{"compound": "α-Al2O3", "system": "pair made of a Hf-on-Al substitution and a Ca-on-Al substitution, charge -1, spin 1/2, about C3 symmetry, nucleus: Al with 6 O at 1.81 to 2.01 Å, 2.9 Å from the atom with the most spin, mean of 3 alike", "method": "r²SCAN on HSE06 geometries", "remark": "the isotropic part lacks core polarization", "²⁷Al Fermi contact coupling A_iso [MHz]": 10.8, "axial part b of the aluminum-27 hyperfine interaction (A∥ = A_iso + 2b) [MHz]": 0.45}
{"compound": "2H-AlN", "system": "pair made of a Li-on-Al substitution and a Ca-on-Al substitution, charge -2, spin 1/2, about Cs symmetry, nucleus: Al with 4 N at 1.83 to 1.90 Å, 1.83 Å from the atom with the most spin, mean of 2 alike", "method": "PBEsol on HSE06 geometries", "remark": "the isotropic part lacks core polarization", "²⁷Al Fermi contact coupling A_iso [MHz]": -22.9, "axial part b of the aluminum-27 hyperfine interaction (A∥ = A_iso + 2b) [MHz]": 0.74}